Calculated properties

An In atom (neighbours O at 2.10, 2.12, 2.22, 2.29 and 2.33 Å; H at 1.90 Å; nearest metal In at 3.25 Å; 1.9 Å from the defect) at interstitial H (charge -1; as H on metal; nearest metals In at 1.9 Å, In at 2.0 Å, Zn at 2.7 Å, Ga at 2.9 Å and In at 3.4 Å) in non-crystalline In–Ga–Zn oxide with [In]:[Ga]:[Zn] = 3:1:1 was studied in HSE06 ΔSCF on r2SCAN geometries (remark: not checked against measurements; a learned potential made the glass; usually not the lowest form at this charge; without the cell's charged background, about 0.2 eV higher per unit of positive charge), where its core-level In 3d binding-energy shift (relative to its element's mean in the defect-free film) equals -0.32 eV.